## Cs2PdHg2Cl8 [C2/m], on the lattice of Rb2PdHg2Cl8
GGA-PBEsol results
remark: doubtful
hole mass (harmonic mean over directions): 2.350 m_e

## ordered In0.125Al0.875As0.875P0.125 [Cm, no. 8], under biaxial strain of +3% in the (100) plane
r²SCAN results
hole mass (harmonic mean over directions): 0.259 m_e
energy relative to the unstrained cell: 20.75 meV/atom
mean in-plane stress, positive in tension: 4.579 GPa

## ordered In0.8Ga0.2As [I-4, no. 82]
r²SCAN results
remark: doubtful: the gap is so narrow that the bands may be inverted
hole mass (harmonic mean over directions): 0.040 m_e

## Mo2VReTe8 [Imm2, no. 44], under biaxial strain of -2% in the (010) plane
r2SCAN+rVV10 results
hole mass (harmonic mean over directions): 1.583 m_e
energy relative to the unstrained cell: 10.21 meV/atom
mean in-plane stress, positive in tension: -3.248 GPa